optB88-vdW//r²SCAN+rVV10 gives Mo(CO)6 adsorbed on a full inhibitor layer of methanesulfonic acid (bound by MeSO3H + OH* → CH3SO3* + H2O; 3.4 per nm²), less one molecule per cell, on amorphous SiO₂ with 4.1 OH/nm² (1.45 nm² cell) (remark: not checked against measurements; one patch of a glass that a learned potential made; the slab has a lower form) a molecular adsorption energy (negative if bound) of -1.11 eV.
r²SCAN+rVV10 gives (cyclopentadienyl)tris(dimethylamido)hafnium adsorbed on a full inhibitor layer of ethanol (bound by EtOH → C2H5O* + ½ H2; 5.7 per nm²), less one molecule per cell, on clean (0001) surface of ruthenium (1.57 nm² cell) (remark: not checked against measurements) a molecular adsorption energy (negative if bound) of -0.70 eV.